First-principles data

r2SCAN with HSE06 band edges run on epsilon-bismuth oxide, Zr_Bi center, under the most favorable growth conditions for the defect finished: E_f(q = +1, EF = E_VBM) = -0.37 eV, E_f(q = 0, EF = E_VBM) = 2.89 eV, E_f(q = -1, EF = E_VBM) = 6.68 eV
r2SCAN with HSE06 band edges run on tetragonal copper magnesium indium sulfide (CuMg2InS4) (I-42m, No. 121), H_i center, under the most favorable growth conditions for the defect finished: E_f(q = +1, EF = E_VBM) = 0.29 eV, E_f(q = 0, EF = E_VBM) = 2.14 eV, E_f(q = -1, EF = E_VBM) = 3.55 eV
r2SCAN with HSE06 band edges run on rhombohedral lithium hexafluoroarsenate (R-3, No. 148), V_F center, under the most favorable growth conditions for the defect finished: E_f(q = +1, EF = E_VBM) = -3.14 eV, E_f(q = 0, EF = E_VBM) = 1.56 eV, E_f(q = -1, EF = E_VBM) = 7.34 eV
r2SCAN+rVV10 with HSE06 band edges run on orthorhombic barium silver tin selenide (BaAg2SnSe4) (I222, No. 23), N_Se center, under the most favorable growth conditions for the defect finished: E_f(q = 0, EF = E_VBM) = 3.39 eV, E_f(q = -1, EF = E_VBM) = 3.42 eV
r2SCAN with HSE06 band edges run on triclinic Na2HfSi2O7 (P-1, No. 2), Hf_Na center, 2i site, fractional coordinates 0.26, 0.15, 0.51, growth regime where this defect forms most readily (remark: further charges may be stable) finished: E_f(q = +3, EF = E_VBM) = -8.96 eV, E_f(q = +2, EF = E_VBM) = -4.71 eV, E_f(q = +1, EF = E_VBM) = 0.25 eV, E_f(q = 0, EF = E_VBM) = 5.75 eV, E_f(q = -1, EF = E_VBM) = 11.73 eV, E_f(q = -2, EF = E_VBM) = 17.56 eV
r2SCAN with HSE06 band edges run on α-germanium nitride, N_Ge center, equilibrated with the material's decomposition phases, lattice site 6c (0.08, 0.51, 0) (remark: further charges may be stable) finished: E_f(q = +1, EF = E_VBM) = 6.60 eV, E_f(q = 0, EF = E_VBM) = 7.41 eV, E_f(q = -1, EF = E_VBM) = 9.88 eV
r2SCAN+rVV10 with HSE06 band edges run on tetragonal cadmium zinc telluride (CdZnTe2) (P-4m2, No. 115), V_Zn center, under the most favorable growth conditions for the defect finished: E_f(q = +2, EF = E_VBM) = 1.85 eV, E_f(q = 0, EF = E_VBM) = 1.83 eV, E_f(q = -1, EF = E_VBM) = 1.87 eV, E_f(q = -2, EF = E_VBM) = 2.47 eV
r2SCAN with HSE06 band edges run on beta-Si3N4 (P63/m), interstitial Mg, in the growth that favours it most (remark: further charges may be stable) finished: E_f(q = +2, EF = E_VBM) = -2.65 eV, E_f(q = +1, EF = E_VBM) = 1.65 eV, E_f(q = 0, EF = E_VBM) = 6.61 eV
r2SCAN+rVV10 with HSE06 band edges run on orthorhombic Te2SeO7 (Pmn21, No. 31), O_i center, in equilibrium with the host's decomposition products (remark: further charges may be stable) finished: E_f(q = 0, EF = E_VBM) = 2.24 eV, E_f(q = -1, EF = E_VBM) = 4.04 eV, E_f(q = -2, EF = E_VBM) = 5.49 eV
r2SCAN+rVV10 with HSE06 band edges run on tetragonal silver indium selenide (AgIn5Se8) (P-42m, No. 111), Sn_In center, 4m position, fractional coordinates 0, 0.5, 0.25, growth conditions minimizing the defect's E_f finished: E_f(q = +1, EF = E_VBM) = -0.29 eV, E_f(q = 0, EF = E_VBM) = 0.85 eV, E_f(q = -1, EF = E_VBM) = 2.07 eV
r2SCAN+rVV10 with HSE06 band edges run on monoclinic silicon arsenide (C2/m, No. 12), Sn_As center, 4i site, fractional coordinates 0.04, 0, 0.32, growth regime where this defect forms most readily finished: E_f(q = 0, EF = E_VBM) = 1.57 eV, E_f(q = -1, EF = E_VBM) = 1.65 eV
r2SCAN with HSE06 band edges run on tetragonal CsNa8B21O36 (I-4, No. 82), Si_B center, Wyckoff position 8g (0.12, 0.77, 0.17), chemical potential limit giving the lowest defect formation energy finished: E_f(q = +1, EF = E_VBM) = -3.47 eV, E_f(q = 0, EF = E_VBM) = 2.27 eV, E_f(q = -1, EF = E_VBM) = 7.60 eV
r2SCAN with HSE06 band edges run on rhombohedral NaHf2(AsO4)3 (R-3c, No. 167), Mo_As center, under the most favorable growth conditions for the defect finished: E_f(q = +1, EF = E_VBM) = -2.85 eV, E_f(q = 0, EF = E_VBM) = 1.26 eV, E_f(q = -1, EF = E_VBM) = 6.28 eV
r2SCAN with HSE06 band edges run on scheelite-type zirconium silicate, F_O center, under the most favorable growth conditions for the defect (remark: further charges may be stable) finished: E_f(q = +1, EF = E_VBM) = -3.20 eV, E_f(q = 0, EF = E_VBM) = 1.56 eV
r2SCAN+rVV10 with HSE06 band edges run on O1-nickel dioxide (P-3m1, No. 164), substitutional vanadium impurity at the Ni site, in equilibrium with the host's decomposition products (remark: further charges may be stable) finished: E_f(q = +1, EF = E_VBM) = 0.19 eV, E_f(q = 0, EF = E_VBM) = 1.82 eV
r2SCAN with HSE06 band edges run on cubic perovskite strontium metasilicate, Al_Si center, under the most favorable growth conditions for the defect (remark: further charges may be stable) finished: E_f(q = +1, EF = E_VBM) = 1.36 eV, E_f(q = -1, EF = E_VBM) = 0.86 eV